Calculated properties

According to r²SCAN+rVV10, cesium calcium chloride (Cs₆CaCl₈) [#148] has a mean atoms-in-molecules (AIM) charge on Cs of 0.85 e, a mean atoms-in-molecules (AIM) charge on Ca of 1.60 e and a mean atoms-in-molecules (AIM) charge on Cl of -0.84 e.

At the r2SCAN level, Y3Sc2Ag3 [Immm] shows a mean atoms-in-molecules (AIM) charge on Y of 1.45 e and a mean atoms-in-molecules (AIM) charge on Ag of -1.81 e.

At the r2SCAN level, intermetallic MnPt₅ [#65] shows a mean atoms-in-molecules (AIM) charge on Mn of 1.13 e and a mean atoms-in-molecules (AIM) charge on Pt of -0.23 e.

According to r²SCAN+rVV10, C₁₆H₁₃NO₂ [#2] has a mean atoms-in-molecules (AIM) charge on C of 0.15 e, a mean atoms-in-molecules (AIM) charge on H of 0.10 e, a mean atoms-in-molecules (AIM) charge on O of -1.21 e and a mean atoms-in-molecules (AIM) charge on N of -1.27 e.

At the r2SCAN level, intermetallic TaMoIr₂ [#123] shows a mean atoms-in-molecules (AIM) charge on Ta of 1.44 e, a mean atoms-in-molecules (AIM) charge on Mo of 0.69 e and a mean atoms-in-molecules (AIM) charge on Ir of -1.07 e.

At the r2SCAN level, intermetallic SrPd₃Sn [#74] shows a mean atoms-in-molecules (AIM) charge on Sr of 1.46 e, a mean atoms-in-molecules (AIM) charge on Pd of -0.60 e and a mean atoms-in-molecules (AIM) charge on Sn of 0.34 e.

At the r2SCAN level, Cu₂InTeS₂ [#9] shows a mean atoms-in-molecules (AIM) charge on Cu of 0.46 e, a mean atoms-in-molecules (AIM) charge on In of 1.16 e, a mean atoms-in-molecules (AIM) charge on Te of -0.35 e and a mean atoms-in-molecules (AIM) charge on S of -0.86 e.

According to r2SCAN, intermetallic Fe₂Co₃Ir₂ [#12] has a mean atoms-in-molecules (AIM) charge on Fe of 0.52 e, a mean atoms-in-molecules (AIM) charge on Co of 0.10 e and a mean atoms-in-molecules (AIM) charge on Ir of -0.68 e.

According to r2SCAN, CeRhIrGe2 [P4/nmm] has a mean atoms-in-molecules (AIM) charge on Ce of 1.62 e, a mean atoms-in-molecules (AIM) charge on Rh of -0.64 e, a mean atoms-in-molecules (AIM) charge on Ir of -1.35 e and a mean atoms-in-molecules (AIM) charge on Ge of 0.19 e.

At the r²SCAN+rVV10 level, silver lead bismuth bromide (AgPbBiBr₆) [#163] shows a mean atoms-in-molecules (AIM) charge on Ag of 0.54 e, a mean atoms-in-molecules (AIM) charge on Pb of 1.23 e, a mean atoms-in-molecules (AIM) charge on Bi of 1.54 e and a mean atoms-in-molecules (AIM) charge on Br of -0.55 e.

At the r2SCAN level, vanadium platinum carbide (V₂PtC) [#194] shows a mean atoms-in-molecules (AIM) charge on V of 1.38 e, a mean atoms-in-molecules (AIM) charge on Pt of -0.98 e and a mean atoms-in-molecules (AIM) charge on C of -1.78 e.

According to r2SCAN, La4Mg [I4/mmm] has a mean atoms-in-molecules (AIM) charge on La of 0.16 e and a mean atoms-in-molecules (AIM) charge on Mg of -0.65 e.

At the r2SCAN level, intermetallic Hf₂ZrIn₃ [#65] shows a mean atoms-in-molecules (AIM) charge on Hf of 0.78 e, a mean atoms-in-molecules (AIM) charge on Zr of 0.89 e and a mean atoms-in-molecules (AIM) charge on In of -0.82 e.

At the r2SCAN level, intermetallic Sc₂ZrSn [#123] shows a mean atoms-in-molecules (AIM) charge on Sc of 1.10 e, a mean atoms-in-molecules (AIM) charge on Zr of -0.08 e and a mean atoms-in-molecules (AIM) charge on Sn of -2.13 e.

According to r2SCAN, CsCl-type TaMo has a mean atoms-in-molecules (AIM) charge on Ta of 0.56 e and a mean atoms-in-molecules (AIM) charge on Mo of -0.56 e.

According to r2SCAN, intermetallic Zr₃Fe₇Co₂ [#166] has a mean atoms-in-molecules (AIM) charge on Zr of 1.45 e, a mean atoms-in-molecules (AIM) charge on Fe of -0.45 e and a mean atoms-in-molecules (AIM) charge on Co of -0.59 e.